Computed values

Crystal & Space group & Theory & Mean distance between the oxygen site and the 2 closest atoms [Å] \\
\hline
CTe₃O & No. 8 & rev-vdW-DF2 & 2.110 \\